a-InGaZnO₄ at a low density of 5.53 g/cm³, Ga atom (neighbours O at 1.82, 1.83 and 1.85 Å; H at 1.63 Å; nearest metal Zn at 3.10 Å; 1.63 Å from the defect) at an O vacancy holding one H (charge +1; as H on metal; the missing O was bonded to 1 Ga and 2 Zn; nearest metals Zn at 2.1 Å, Ga at 2.2 Å, Zn at 2.5 Å, Zn at 3.3 Å and Ga at 3.8 Å)
functional: HSE06 on r2SCAN geometries
remark: such values missed their lab check; a learned potential made the glass; includes a lasting rearrangement of the glass
⁷¹Ga quadrupole coupling C_Q (eQV_zz/h): 9.8 MHz
electric field gradient asymmetry parameter: 0.70